unsupported (-111) nanosheet comprising 6 cationic layers of m-HfO$_{2}$ (P21/c), bare, doped with 1 N for O and 1 F for O per 44 Å² cell, dopants in the outermost cation layer; PBEsol on r²SCAN+rVV10 geometries (remark: the same calculation in r2SCAN+rVV10 missed its lab check); segregation energy from the film's middle (negative if favorable) -0.804 eV per N
polar o-phase (Pca21) Hf$_{0.5}$Zr$_{0.5}$O$_{2}$ (100) film with 6 layers of metal ions and vacuum on both sides, polar axis c, Hf and Zr in alternate planes, 1×2 cell, bare, doped with 2 N for O and 1 O vacancy per 51 Å² cell, dopants in the outermost cation layer at the face with the lower vacuum level before doping; PBEsol on r²SCAN+rVV10 geometries (remark: the same calculation in r2SCAN+rVV10 missed its lab check; the doped film is only metastable; the doped film is only metastable with the dopants in the middle); segregation energy from the film's middle (negative if favorable) -0.359 eV per N